With v2-sregTM, we obtain for Pu₂Ni₂In (P4/mbm) (remark: not the ground state) a D(E) averaged from about 0.2 eV below to about 0.2 eV above EF of 1.813 states/eV per atom, a spin polarization near EF of 69.83 % and a maximum local spin moment of 4.965 μ_B.
With PBEsol, we obtain for the (11-20) surface of Zn2STe (R3m) (4.0 Å film) a computed bandgap of 2.65 eV. In experiments on bulk ZnS0.5Te0.5 (alloy), the band gap is 2.36 eV.